the gas-phase dissociative electron attachment e⁻ + SnCl2(OMe2) → SnCl(OMe2) + Cl⁻ by PBE0-D3(BJ)//ωB97X-D3(BJ) (remark: not checked against measurements) -> thermochemical threshold energy at 0 K 0.57 eV
dissociative electron attachment to gas-phase (SiF3)2O yielding F⁻ and SiF3OSiF2, parent molecule: hexafluorodisiloxane by PBE0-D3(BJ)//ωB97X-D3(BJ) (remark: not checked against measurements) -> thermochemical threshold energy at 0 K 3.54 eV
the gas-phase ion-pair formation e⁻ + MoCl3(NCMe)2 → MoCl3(NCMe)⁻ + MeCN⁺ + e⁻, NCMe: acetonitrile by r²SCAN-D4//ωB97X-D3(BJ) (remark: not checked against measurements) -> thermochemical threshold energy at 0 K 10.61 eV
gas-phase dissociative ionization e⁻ + Rh(acac)(C2H4)2 → Rh(C2H4)2⁺ + acac + 2 e⁻, acac: acetylacetonato by r²SCAN-D4//ωB97X-D3(BJ) (remark: not checked against measurements; a ground state's spin is unsure) -> thermochemical threshold energy at 0 K 10.69 eV
gas-phase ion-pair formation e⁻ + Si(vinyl) → Si⁻ + C2H3⁺ + e⁻ by ωB97M-V//ωB97X-D3(BJ) (remark: not checked against measurements) -> thermochemical threshold energy at 0 K 10.69 eV
gas-phase electron–AlOF2 collision process yielding the AlOF⁺ fragment ion, a neutral F atom and 2 free electrons by B2GP-PLYP-D3(BJ)//ωB97X-D3(BJ) (remark: not checked against measurements) -> thermochemical threshold energy at 0 K 15.21 eV
gas-phase electron–TaH2Cl collision process yielding the TaH2⁺ fragment ion, a neutral Cl atom and 2 free electrons by ωB97M-V//ωB97X-D3(BJ) (remark: not checked against measurements) -> thermochemical threshold energy at 0 K 12.61 eV
EI fragmentation NiCl(NH2) + e⁻ → [NH2]⁺ + NiCl + 2e⁻ (gas phase) by ωB97M-V//ωB97X-D3(BJ) (remark: not checked against measurements; an electronic state is unsure) -> thermochemical threshold energy at 0 K 14.15 eV
dissociative electron attachment to gas-phase CrOCl3 yielding CrOCl2⁻ + Cl by PBE0-D3(BJ)//ωB97X-D3(BJ) (remark: not checked against measurements) -> thermochemical threshold energy at 0 K -0.75 eV
ion-pair production in the gas phase (e + SnOBr2 → SnBr2⁺ + O⁻ + e) by CCSD(T)//ωB97X-D3(BJ) (remark: not checked against measurements) -> thermochemical threshold energy at 0 K 10.63 eV
gas-phase dissociative ionization e⁻ + CF3OO → CF3O⁺ (much stretched) + O + 2 e⁻, parent molecule: trifluoromethylperoxyl radical by r²SCAN-D4//ωB97X-D3(BJ) (remark: not checked against measurements; DFT may falsely share the charge between the ion's pieces) -> thermochemical threshold energy at 0 K 15.42 eV
gas-phase ion-pair formation e⁻ + SiCl2(NMe2)2 → SiCl(NMe2)2⁺ + Cl⁻ + e⁻ by r²SCAN-D4//ωB97X-D3(BJ) (remark: not checked against measurements) -> thermochemical threshold energy at 0 K 7.10 eV